First-principles data

ordered GaSe0.375S0.625 [P1, no. 1], neutral missing Ga atom (v_Ga) (site 3 of 8), 32-atom supercell, referenced to the pure elements; PET-OMat-S (machine-learned potential) (remark: doubtful: it includes the strain energy of another functional's geometry); formation energy: 2.03 eV
Zr5NbC6 [C2/m, no. 12], neutral B in an interstitial position (B_i), 36-atom supercell, referenced to the pure elements; r2SCAN+rVV10; formation energy: 2.43 eV
NbGe2 [P6422], neutral Ge-on-Nb antisite, 27-atom cell, Ge-rich; DFT (PBEsol); formation energy: 2.21 eV
ScAlCl6 [R3], neutral Cl-on-Al antisite, 32-atom cell, from the pure elements; r2SCAN+D3(BJ); formation energy: 9.25 eV
ordered Zr0.25Ti0.75Te2, neutral antisite Zr on the Ti sublattice (Zr_Ti) in a sheet, 36-atom supercell, referenced to the pure elements; DFT (PBEsol); formation energy: -0.46 eV
Mg4LaGa3 [P4/mmm], neutral Ga-on-Mg antisite, 32-atom cell, from the pure elements; OFR2 (remark: doubtful: it includes the strain energy of another functional's geometry); formation energy: 0.02 eV
NbPdGe [P-62m, no. 189], neutral H in an interstitial position (H_i), 27-atom supercell, referenced to the pure elements; optB88-vdW (remark: doubtful: it includes the strain energy of another functional's geometry); formation energy: 0.50 eV
Pt5S4Se3Te3 [P1], neutral Se vacancy (site 1 of 3), 30-atom cell, from the pure elements; r2SCAN+D3(BJ)-ATM+SOC (remark: doubtful: it includes the strain energy of another functional's geometry); formation energy: 1.66 eV
Sc2Cu3Al [P63/mmc, no. 194], neutral missing Al atom (v_Al), 36-atom supercell, referenced to the pure elements; HSE06 hybrid DFT (remark: doubtful: it includes the strain energy of another functional's geometry); formation energy: 2.61 eV
GeSi5 [C2, no. 5], neutral antisite Si on the Ge sublattice (Si_Ge), 48-atom cell, Ge-rich growth conditions; HSE06 hybrid DFT (remark: doubtful: it includes the strain energy of another functional's geometry); formation energy: -0.04 eV
Sc3Pd2Zn3 [P-62m], neutral Zn interstitial, 24-atom cell, from the pure elements; DFT (PBEsol); formation energy: -0.69 eV
SiGe [Pmmn], neutral Li interstitial, 32-atom cell, Ge-rich; DFT (PBEsol); formation energy: 0.01 eV
MgIn2Se4 [Fd-3m, no. 227], neutral missing Mg atom (v_Mg), 28-atom supercell, referenced to the pure elements; DFT (PBEsol); formation energy: 4.13 eV
MgSc4Ir2Cu [R-3m, no. 166], neutral antisite Cu on the Ir sublattice (Cu_Ir), 32-atom supercell, referenced to the pure elements; optB88-vdW (remark: doubtful: it includes the strain energy of another functional's geometry); formation energy: 1.76 eV
ordered YSc2.5Ga0.5N4 [C222, no. 21], neutral missing N atom (v_N) (next to 1 Ga, 4 Sc and 1 Y), 32-atom supercell, referenced to the pure elements; MACE-MPA-0 (machine-learned potential); formation energy: 2.13 eV
FeCo5Ge3 [P63/mcm, no. 193], neutral antisite Fe on the Co sublattice (Fe_Co) (14-fold site), 36-atom supercell, referenced to the pure elements; DFT (PBEsol) (remark: doubtful: the cells may differ in a second way, such as a distortion that only some of them made, so their differences needn't come from the stated change); formation energy: 0.04 eV
RuIr2NiAl4 [P4mm, no. 99], neutral missing Ir atom (v_Ir) (8-fold site), 32-atom supercell, referenced to the pure elements; DFT-LDA (remark: doubtful: it includes the strain energy of another functional's geometry); formation energy: 2.46 eV
MgLaPd [P-62m, no. 189], neutral antisite Mg on the La sublattice (Mg_La), 27-atom supercell, referenced to the pure elements; PET-OMat-S (machine-learned potential); formation energy: 0.72 eV
Y3Pd2In3 [P31m, no. 157], neutral antisite Y on the In sublattice (Y_In), 24-atom supercell, referenced to the pure elements; DFT (PBEsol); formation energy: 0.81 eV
ScAgH4Cr2O10 [P-1, no. 2], neutral missing O atom (v_O) (site 3 of 5), 36-atom supercell, referenced to the pure elements; AM05 (remark: doubtful: it includes the strain energy of another functional's geometry); formation energy: 2.80 eV
ZrSi2C3 [Pmm2, no. 25], neutral Zr self-interstitial (Zr_i), 24-atom supercell, referenced to the pure elements; HSE06 hybrid DFT (remark: doubtful: it includes the strain energy of another functional's geometry); formation energy: 1.95 eV
Nb4MoS10 [R3m, no. 160], neutral missing S atom (v_S) (site 1 of 10), 45-atom supercell, referenced to the pure elements; rev-vdW-DF2 (remark: doubtful: it includes the strain energy of another functional's geometry); formation energy: 2.73 eV
PdAu [C2/m, no. 12], neutral O in an interstitial position (O_i), 36-atom cell, Pd-rich growth conditions; MACE-MPA-0 (machine-learned potential); formation energy: 1.02 eV
Mo2Rh5Co [Amm2], neutral Mo vacancy (site 2 of 2), 32-atom cell, from the pure elements; MACE-MPA-0 (machine-learned potential); formation energy: 2.64 eV